DFT results

Formula; Symmetry; System; Functional; Remark; Result
FeBiCl; #31; -; GGA-PBEsol; -; volume 21.4 Å³ per atom
Sc5In2N7; #139; +2% (110) biaxial strain, out-of-plane dimension fixed; r²SCAN; doubtful; hole mass (harmonic mean over directions) 0.400 m_e